First-principles data

Q: What does GGA-PBEsol give for a neutral vacant Fe site (6-fold site) in rhombohedral Y3Fe8Ni (R-3m, no. 166) (36-atom cell, from the pure elements)?
A: The energy of formation is 1.6 eV.

Task: estimate the GGA-PBEsol result for a neutral vacant Rh site (site 2 of 2) in orthorhombic Ba5Rh2Au (Fmmm, no. 69) (32-atom cell, from the pure elements).
Answer: energy of formation 0.5 eV

Q: What does HSE give for a neutral vacant As site (4-fold site) in tetragonal Sr2Pd4GeAs3 (P-4m2, no. 115) (30-atom cell, from the pure elements) (remark: doubtful: it includes the strain energy of another functional's geometry)?
A: The energy of formation is 1.4 eV.

Q: What does HSE give for a neutral vacant Ga site (site 2 of 2) in monoclinic Ga3Al4N7 (C2/m, no. 12) (42-atom cell, from the pure elements) (remark: doubtful: it includes the strain energy of another functional's geometry)?
A: The energy of formation is 6.4 eV.

Q: What does r²SCAN+SOC give for a neutral Ir-on-Rh antisite in ScIrRh6 (Fm-3m) (32-atom cell, from the pure elements)?
A: The energy of formation is 0.0 eV.

Q: What does r²SCAN+D3(BJ) give for a neutral vacant P site (site 3 of 3) in orthorhombic In7NP6 (Imm2, no. 44) (28-atom cell, from the pure elements)?
A: The energy of formation is 2.4 eV.

Task: estimate the MACE-MPA-0 (machine-learned potential) result for a neutral H interstitial in CaNi4Sb2 (P42/mnm) (28-atom cell, from the pure elements).
Answer: energy of formation -0.3 eV

Q: What does GGA-PBEsol give for a neutral vacant Sn site (site 1 of 2) in monoclinic AgSn2Sb3 (Cc, no. 9) (36-atom cell, from the pure elements) (remark: doubtful: a label or description may not fit the structure that was computed)?
A: The energy of formation is 1.0 eV.

Task: estimate the r²SCAN+SOC result for a neutral Ba interstitial in monoclinic Ba3Pt7Pd2 (C2/m, no. 12) (36-atom cell, from the pure elements) (remark: doubtful: it includes the strain energy of another functional's geometry).
Answer: energy of formation 3.6 eV

Task: estimate the vdW-DF2 result for a neutral Hf antisite on the Sn site in orthorhombic HfZrSn (Pnma, no. 62) (24-atom cell, from the pure elements) (remark: doubtful: it includes the strain energy of another functional's geometry).
Answer: energy of formation 0.9 eV

Task: estimate the r²SCAN+rVV10 result for a neutral vacant Sn site (2-fold site) in tetragonal CaFeSn3 (I4mm, no. 107) (25-atom cell, from the pure elements) (remark: doubtful: it includes the strain energy of another functional's geometry).
Answer: energy of formation 0.6 eV

Task: estimate the PET-MAD-S 1.6 (machine-learned potential) result for a neutral Pd antisite on the Ta site in tetragonal Ta2Pd9Au (P4/mmm, no. 123) (24-atom cell, from the pure elements).
Answer: energy of formation 1.3 eV

Task: estimate the GGA-PBEsol result for a neutral Sr vacancy in Sr3Rh2Cu (R-3c) (24-atom cell, from the pure elements).
Answer: energy of formation 2.4 eV

Q: What does TPSS give for a neutral vacant Te site (next to 4 Cd) in monoclinic Cd3Hg2Se2Te3 (Cm, no. 8) (30-atom cell, from the pure elements) (remark: doubtful: it includes the strain energy of another functional's geometry)?
A: The energy of formation is 2.2 eV.

Task: estimate the r²SCAN result for a neutral interstitial Li atom in CuPt-ordered GaP0.5As0.5 (R3m, no. 160) (28-atom cell, from the pure elements).
Answer: energy of formation 0.7 eV

Q: What does LDA give for a neutral Ag interstitial in cubic Cs2ScAgF6 (Fm-3m, no. 225) (40-atom cell, from the pure elements) (remark: doubtful: it includes the strain energy of another functional's geometry)?
A: The energy of formation is 3.8 eV.